Calculations on Na2Ga3 (space group I4/mmm, tetragonal) with PET-MAD-S 1.6 (machine-learned potential) yield a volume per atom of 23.0 Å³ per atom.